DFT results

cubic Cu₃NiTe₄ (P-43m, #215) was studied in MVS, where its computed band-gap energy equals 0.00 eV.

Within PET-OMAD-S (machine-learned potential), monoclinic ordered Sn₀.₄Si₀.₂Ge₀.₄ (Cm, #8) is found to have a Debye temperature from elastic wave velocities of 251.5 K.